Task: estimate the PBEsol result for cubic La₃ZrO (space group Pm3̄m, #221).
Answer: density of states within about 0.4 eV of the Fermi level 1.011 states/eV per atom

Task: estimate the rVV10 result for a neutral native Ti interstitial in trigonal TiSn₃S₆Se₂ (space group P3̄m1, #164) (36-site supercell, all Δμ = 0 relative to the elemental phases).
Answer: formation energy -1.83 eV

Task: estimate the MS-B86bl result for Sc on the Ta site in cubic Ta₃Al₂C (space group P4₁32, #213) (1 of 12 replaced).
Answer: substitution energy 0.16 eV

Q: What does optPBE-vdW give for monoclinic Ag₂Cu₃F₈(110) (space group C2/m, #12) (15.3-Å-thick slab) (remark: doubtful: it includes the strain energy of another functional's geometry)?
A: The surface energy is 0.27 J/m2.

Q: What does WC give for Ta substituting for Ti in L12 TiPd3 (space group Pm-3m) (1 in 8) (remark: doubtful)?
A: The density of states within about 0.4 eV of the Fermi level is 1.105 states/eV per atom.

Task: estimate the PBEsol result for cubic YAg₂Al(110) (space group Fm3̄m, #225) (11.9-Å-thick slab).
Answer: surface energy 1.24 J/m2

Task: estimate the r²SCAN result for tetragonal TiCoCu₂ (space group P4/mmm, #123).
Answer: density 8.034 g/cm³, mean distance to the nearest neighbour 2.457 Å, mean distance from Cu to its 12 nearest neighbours 2.586 Å and mean distance from Co to its 12 nearest neighbours 2.586 Å

Q: What does PBEsol give for the (001) surface of TiPt2Zn2 (space group C2/m) (8.8 Å film)?
A: The work function is 4.72 eV.

Q: What does PET-MAD-S 1.6 (machine-learned potential) give for In on the Si site in CsCl-type iron monosilicide (1 of 16 replaced)?
A: The substitution energy is 2.75 eV.

Task: estimate the r²SCAN result for Ir on the Co site in rhombohedral TlCoF₆ (space group R3̄, #148) (1 of 4 replaced) (remark: doubtful: the cell's symmetry or starting geometry may have kept it from a lower structure).
Answer: substitution energy 1.13 eV

Q: What does r²SCAN give for a neutral Sr vacancy in SrCaAg2 (space group Pmma) (32-atom cell)?
A: The density of states within about 0.4 eV of the Fermi level is 0.532 states/eV per atom.

Q: What does PBEsol give for the (110) surface plane of monoclinic GdNbO₄ (gadolinium niobate) (space group C2/c, #15) (9.6-Å-thick slab)?
A: The mean distance to the nearest neighbour is 1.947 Å, the distance between the film's outermost nuclei is 8.584 Å and the shortest distance between two atoms is 1.827 Å.

Task: estimate the r²SCAN result for rhombohedral SrSnS₃ (space group R3̄, #148).
Answer: lattice constant a 6.809 Å, lattice constant c 19.43 Å, density 3.863 g/cm³, mean distance to the nearest neighbour 2.636 Å and shortest distance between two atoms 2.568 Å

Q: What does LDA give for a neutral S interstitial in Ta2NbIn2S6 (space group C2) (33-atom cell, from the pure elements) (remark: doubtful: it includes the strain energy of another functional's geometry)?
A: The formation energy is 0.21 eV.

Q: What does mBJ give for a neutral I vacancy in monoclinic HPbOI (space group C2/m, #12) (simulation box of 32 atoms)?
A: The calculated widest gap near the Fermi level is 2.682 eV and the calculated gap between filled and empty levels is 0.000 eV.

Task: estimate the r²SCAN result for a slab cut parallel to the (100) plane of TaWO₄ (~8 Å slab cut parallel to {001} of the tetragonal parent structure, with Nb occupying the outermost Ta sites) (remark: doubtful: the cells may differ in a second way, such as a distortion that only some of them made, so their differences needn't come from the stated change).
Answer: density of states within about 0.2 eV of the Fermi level 0.247 states/eV per atom

Q: What does HSE06 give for a two-dimensional (2D) nanosheet of orthorhombic TaWSe₄ (space group Pmma, #51) (1L nanosheet)?
A: The density of states within about 0.2 eV of the Fermi level is 0.350 states/eV per atom.

Q: What does r²SCAN give for orthorhombic Ru₂Co₂NiAl₅(010) (space group Amm2, #38) (4.1-Å-thick slab)?
A: The work function is 4.64 eV.

Task: estimate the WC result for tetragonal Cs₂PdH₄ (space group P4₂/mnm, #136) (remark: doubtful: it includes the strain energy of another functional's geometry).
Answer: formation energy -0.32 eV/atom

Q: What does BEEF-vdW give for tetragonal Hf₃Si₂(100) (space group P4/mbm, #127) (7.0-Å-thick slab) (remark: doubtful: it includes the strain energy of another functional's geometry)?
A: The surface energy is 2.49 J/m2.

Task: estimate the PBEsol result for a slab cut parallel to the (110) plane of MgTaPt₂ (~12 Å thick, outermost Mg replaced by In).
Answer: mean distance to the nearest neighbour 2.752 Å, height between the outermost atoms 10.95 Å and distance from a replaced site to the nearest atom of the rest of the film 2.862 Å

Q: What does HSE06 give for orthorhombic Pb₂SnS₃(100) (space group Immm, #71) (4.1-Å-thick slab)?
A: The calculated band gap is 2.24 eV.

Task: estimate the PBEsol result for Ta2NbW6Al3 (space group Immm).
Answer: mean distance from Nb to its 8 nearest neighbours 2.727 Å

Task: estimate the PBEsol result for orthorhombic Pd₆AgGa₂ (space group Fmmm, #69).
Answer: formation energy -0.41 eV/atom

Task: estimate the r²SCAN result for neutral Cu in an interstitial position in monoclinic In₂AlN₃ (space group Cm, #8) (simulation box of 36 atoms).
Answer: largest shift of a host atom 0.688 Å

Task: estimate the r²SCAN+rVV10 result for Ni substituting for Zn in stannite Cu2ZnSiTe4 (space group I-42m) (1 in 4) (remark: doubtful: the moment doesn't fit the electron count, so bands are partly filled on this k-mesh).
Answer: net spin moment of the cell 1.333 μB and largest spin moment on one atom 0.838 μB

Task: estimate the BEEF-vdW result for triclinic Ta₈Nb₂C₅ (space group P1̄, #2).
Answer: density of states within about 0.4 eV of the Fermi level 0.310 states/eV per atom

Task: estimate the HSE06 result for Ag on the Zn site in tetragonal AuCu₄Zn₄ (space group I4/mmm, #139) (1 of 12 replaced) (remark: doubtful).
Answer: density of states within about 0.4 eV of the Fermi level 0.247 states/eV per atom

Task: estimate the r²SCAN+D3(BJ) result for Zn substituting for Nb in 1T-NbS2 (space group P-3m1) (25% Zn).
Answer: lattice constant a 3.462 Å, lattice constant c 5.763 Å, mean distance from the doped site to its 6 nearest neighbours 2.491 Å and change in volume per atom 3.627 %

Task: estimate the r²SCAN result for a (11-20) film of ScTlGeCl6 (about 10 Å thick (on the ordered crystal's own axes), with Br for the outermost Cl).
Answer: ionization energy 6.93 eV

Task: estimate the HSE06 result for the (100) surface of In2Ga2S5Se (space group C2) (9.3 Å film).
Answer: mean distance to the nearest neighbour 2.295 Å, distance between the film's outermost nuclei 8.847 Å and shortest distance between two atoms 2.207 Å

Q: What does HSE12s give for a (001) film of CdHgTe2 (about 12 Å thick (on the ordered crystal's own axes), with Se for the outermost Te)?
A: The calculated band gap is 1.35 eV.